First-principles data

the calcite-type indium borate(10-14) surface (R-3c, No. 167) (against: CdTe) was studied in band alignment (HSE06, as a correction to r²SCAN+rVV10), where its barrier for electrons from CdTe by HSE06 equals 0.37 eV, its barrier for holes from CdTe by HSE06 equals 2.73 eV and its limiting barrier from CdTe by HSE06 equals 0.37 eV.